According to r²SCAN, cubic LiTlGe in F-43m, No. 216 has a calculated density of 7.00 g/cm^3, an E_compound − E_competing phases of 91 meV atom⁻¹, a cohesive energy of the solid of 2.62 eV per atom and a D(EF) of 0.09 per eV per atom.